DFT results

We ran GGA-PBEsol on a sheet of ordered In0.5Ga0.5Se (remark: doubtful) and found that its E_vac − E_VBM is 6.1 eV. We ran DFT-LDA on a sheet of ZnBi2Te4 (+1.2% biaxial strain in its plane) and found that its E_vac − E_VBM is 5.2 eV.